DFT results

Within optB88-vdW//rev-vdW-DF2, the dissociation step Mo(CH2CHCHCH2)3(ad) → Mo(CH2CHCHCH2)2(ad) + CH2CHCHCH2(ad) on Mo(110) precovered with 1.7 × 10¹⁴ CH2CHCHCH2/cm² (1.75 nm² of surface per periodic cell) (remark: the same calculation in rev-vdW-DF2 missed its lab check on clean surfaces' barriers; the barrier may be far too high, as the path may not begin at the reactant's lowest pose; a lower path, on which other bonds change too, may exist; any barrier to entering the layer is left out; only an estimate, as no saddle converged) is found to have an energy of the transition state relative to the gas-phase reactant of -1.18 eV.
the reaction Ir(acac)3* → Ir(acac)2* + acac* on Ir(111) precovered with 3.1 C2H5 per nm² (1.61 nm² cell, acac: acetylacetonate) was studied in rev-vdW-DF2 (remark: this method missed its lab check on clean surfaces' barriers; any barrier to entering the layer is left out; DFT didn't follow the whole path), where its energy of the transition state relative to the gas-phase reactant equals 0.21 eV.
SiH4* → SiH3* + H* on Si-terminated tetragonal WSi2(112) with 7.2 preadsorbed Si atoms/nm² (1.24 nm² of surface per periodic cell) was studied in RPBE//rev-vdW-DF2, where its energy of the transition state relative to the gas-phase reactant equals 1.02 eV and its energy of the transition state less that on the clean surface, both relative to the gas equals 0.33 eV.
Within rev-vdW-DF2, *SiH2I2 → *SiHI2 + *H on the Si/Ti-terminated Ti5Si3(0001) facet (remark: this method missed its lab check; the program warned about an electronic state; the barrier may be too low, as DFT didn't follow the whole path; it probably has a faster way to split) is found to have an energy of the transition state relative to the gas-phase reactant of -2.73 eV.
the reaction MoH2Cp2* → MoH2(Cp)* + (Cp)* on Si-terminated tetragonal MoSi2(112) precovered with 19.4 Mo per nm² (1.65 nm² cell) was studied in r2SCAN+rVV10//rev-vdW-DF2 (remark: the same calculation in rev-vdW-DF2 missed its lab check on clean surfaces' barriers; the surface itself rearranges; DFT didn't follow the whole path), where its energy of the transition state relative to the gas-phase reactant equals -4.37 eV.
the reaction SiH3Cl* → SiH3* + Cl* on Si-terminated NbSi2(10-12) precovered with 7.8 CH3 per nm² (1.53 nm² of surface per periodic cell) was studied in optB88-vdW//rev-vdW-DF2 (remark: the same calculation in rev-vdW-DF2 missed its lab check on clean surfaces' barriers; the barrier may be too high, as the path starts above the reactants' lowest state; the surface itself rearranges; the layer rearranges into a higher form than its reference, and a lower one may exist; may include a further rebuilding of the surface; the barrier may be too low, as DFT didn't follow the whole path), where its energy of the transition state relative to the gas-phase reactant equals 0.62 eV and its energy of the transition state less that on the clean surface, both relative to the gas equals 1.19 eV.
Within rev-vdW-DF2, the dissociation of adsorbed CH3OH into adsorbed CH2OH and H on Cl-precovered Ru(0001) (5.9 Cl atoms per nm²) (1.02 nm² of surface per periodic cell) (remark: this method missed its lab check on clean surfaces' barriers; any barrier to entering the layer is left out) is found to have an energy of the transition state relative to the gas-phase reactant of -0.01 eV.
the dissociation step RhCl(CO)2(ad) → RhCl(CO)(ad) + CO(ad) on Rh(211) precovered with 7.5 × 10¹⁴ CO/cm² (1.07 nm² of surface per periodic cell) was studied in r2SCAN+rVV10//rev-vdW-DF2 (remark: the same calculation in rev-vdW-DF2 missed its lab check on clean surfaces' barriers; the saddle has no imaginary mode on a rigid slab; any barrier to entering the layer is left out; the saddle is mainly another motion than the bond's breaking; the slab's lower magnetic state isn't used), where its energy of the transition state relative to the gas-phase reactant equals -3.94 eV.
the reaction Cu(hfac)(cod)* → Cu(hfac)* + cod* on Al-terminated θ-CuAl2(001) precovered with 15.9 Al per nm² (1.83 nm² cell, cod: 1,5-cyclooctadiene, hfac: hexafluoroacetylacetonate) was studied in r2SCAN+rVV10//rev-vdW-DF2 (remark: the same calculation in rev-vdW-DF2 missed its lab check on clean surfaces' barriers; the saddle has no imaginary mode on a rigid slab; the surface itself rearranges), where its energy of the transition state relative to the gas-phase reactant equals -2.53 eV.
the elementary step Si2Cl6* → 2 SiCl3* on a TaSi2(10-12) slab with Si termination and 2.6 N(CH3)2/nm² precoverage (1.53 nm² of surface per periodic cell) was studied in RPBE//rev-vdW-DF2 (remark: a lower path, on which other bonds change too, may exist; only an estimate, as no saddle converged), where its energy of the transition state relative to the gas-phase reactant equals 2.27 eV and its energy of the transition state less that on the clean surface, both relative to the gas equals 0.61 eV.
the reaction Ti(C6H6)2* → Ti(cyclo[CCHCHCHCHCH])(C6H6)* + H* on Si-terminated C54-TiSi2(111) precovered with 8.8 Cl per nm² (1.82 nm² of surface per periodic cell) was studied in r2SCAN+rVV10//rev-vdW-DF2 (remark: the same calculation in rev-vdW-DF2 missed its lab check on clean surfaces' barriers; the layer has a lower arrangement that the search missed; the barrier may be far too high, as the path may not begin at the reactant's lowest pose; the surface itself rearranges; the layer rearranges into a higher form than its reference, and a lower one may exist; may include a further rebuilding of the surface; any barrier to entering the layer is left out; only an estimate, as no saddle converged), where its energy of the transition state relative to the gas-phase reactant equals -0.54 eV.
Within rev-vdW-DF2, the reaction IrCl(CO)3* → IrCl(CO)2* + CO* on Si-terminated IrSi(011) (axes b < a < c) precovered with 19.1 Ir per nm² (1.57 nm² cell) (remark: this method missed its lab check on clean surfaces' barriers) is found to have an energy of the transition state relative to the gas-phase reactant of -3.53 eV.
Within RPBE//rev-vdW-DF2, the reaction SiF3CH3* → SiF2CH3* + F* on Si-terminated ZrSi2(021) (axes c < a < b) (remark: DFT didn't follow the whole path) is found to have an energy of the transition state relative to the gas-phase reactant of 0.91 eV.
Within RPBE//rev-vdW-DF2, Al(Me-amd)(CH3)2(ads) → Al(CH3)2(ads) + Me-amd(ads) on Co(0001) (Me-amd: N,N'-dimethylacetamidinate) is found to have an energy of the transition state relative to the gas-phase reactant of 0.86 eV.
the decomposition of HF* to F* and H* on the (110) surface of Al3Ta, Al-terminated and precovered with 17.2 F per nm² (1.4 nm² of surface per periodic cell) was studied in RPBE//rev-vdW-DF2 (remark: the layer has a lower arrangement that the search missed; the surface itself rearranges; counts from the reactant's rearranged layer; the top may be too high, as its layer is in a higher form than the reactant's; may include a further rebuilding of the surface; the layer is metastable), where its energy of the transition state relative to the gas-phase reactant equals 1.41 eV.
Within RPBE//rev-vdW-DF2, the dissociation of adsorbed H2O into adsorbed OH and adsorbed H on the Si-terminated (011) surface of PtSi (b < a < c setting) precovered with 7.6 O per nm² (1.58 nm² of surface per periodic cell) (remark: the layer has a lower arrangement that the search missed; the surface itself rearranges; counts from the reactant's rearranged layer; may include a further rebuilding of the surface; any barrier to entering the layer is left out) is found to have an energy of the transition state relative to the gas-phase reactant of 0.28 eV.
the reaction Si2H6* → SiH3SiH2* + H* on Ni/Si-terminated NiSi(111) precovered with 2.6 PF3 per nm² (1.16 nm² cell) was studied in rev-vdW-DF2 (remark: this method missed its lab check on clean surfaces' barriers; the layer rearranges into a higher form than its reference, and a lower one may exist; any barrier to entering the layer is left out), where its energy of the transition state relative to the gas-phase reactant equals 0.02 eV.
the reaction NiCp(NO)* → Ni(cyclo[CCHCHCHCH])(NO)* + H* on Si-terminated NiSi2(111) precovered with 5.2 CH3 per nm² (1.15 nm² cell) was studied in RPBE//rev-vdW-DF2, where its energy of the transition state relative to the gas-phase reactant equals 2.12 eV.
Within r2SCAN+rVV10//rev-vdW-DF2, Ni(CO)4* → Ni(CO)3* + CO* on the (110) face of NiAl, Al/Ni-terminated, with 10.7 H nm⁻² preadsorbed (0.94 nm² of surface per periodic cell) (remark: the same calculation in rev-vdW-DF2 missed its lab check on clean surfaces' barriers; the saddle has no imaginary mode on a rigid slab; the layer rearranges into a higher form than its reference, and a lower one may exist; any barrier to entering the layer is left out) is found to have an energy of the transition state relative to the gas-phase reactant of -0.58 eV.
Within RPBE//rev-vdW-DF2, RuO4(ad) → RuO3(ad) + O(ad) on RuSi(110) (CsCl prototype, Ru/Si-terminated) with Ru precoverage 16.5 nm⁻² (0.97 nm² of surface per periodic cell) (remark: the surface itself rearranges; the program warned about an electronic state) is found to have an energy of the transition state relative to the gas-phase reactant of -5.31 eV and an energy of the transition state less that on the clean surface, both relative to the gas of -3.00 eV.
Ti(CH3)Cl3(ads) → TiCl3(ads) + CH3(ads) on Al3Ti(110) (Al termination, C precoverage 10.7 nm⁻²) (1.4 nm² of surface per periodic cell) was studied in r2SCAN+rVV10//rev-vdW-DF2 (remark: the same calculation in rev-vdW-DF2 missed its lab check on clean surfaces' barriers; the layer has a lower arrangement that the search missed; the surface itself rearranges; counts from the reactant's rearranged layer; the top may be too high, as its layer is in a higher form than the reactant's; may include a further rebuilding of the surface; any barrier to entering the layer is left out), where its energy of the transition state relative to the gas-phase reactant equals -3.71 eV.
Within r2SCAN+rVV10//rev-vdW-DF2, the reaction SiH3N(CH3)2* → SiH2N(CH3)2* + H* on Si-terminated CoSi2(111) precovered with 3.6 CO per nm² (1.12 nm² of surface per periodic cell) (remark: the same calculation in rev-vdW-DF2 missed its lab check on clean surfaces' barriers; any barrier to entering the layer is left out) is found to have an energy of the transition state relative to the gas-phase reactant of -0.56 eV.